lone Ga ad-atom directly on InP(110), with no layer in between; transition-state theory on rev-vdW-DF2 with r2SCAN+rVV10's prefactor (remark: the same calculation in r2SCAN+rVV10 missed its lab check on barriers); single-path hopping rate in the most favourable direction at 25 °C 3.2e+09 s⁻¹; single-path hopping rate in the most favourable direction at 100 °C 1.2e+10 s⁻¹; single-path hopping rate in the most favourable direction at 250 °C 5e+10 s⁻¹